DFT results

B$_{13}$C$_{2}$ (R-3m), O incorporated on the B sublattice (next to 5 B and 1 C), site fraction 1/52 by HSE06 hybrid DFT => density of states within about 0.4 eV of the Fermi level 0.110 states/eV per atom